Computed values

Calculations on an O atom (bonded to 3 In and 1 Ga; 2.95 Å from the defect) at an O vacancy (charge 0; the missing O was bonded to 1 In, 1 Ga and 1 Zn; nearest metals Zn at 1.3 Å, Ga at 2.0 Å, In at 2.4 Å, Ga at 3.2 Å and Ga at 3.5 Å) in InGaZnO4 quenched into the amorphous state at 270 K ps⁻¹ with HSE06 on r2SCAN geometries (remark: such values missed their lab check; a learned potential made the glass) yield a quadrupole coupling C_Q of ¹⁷O of -2.16 MHz.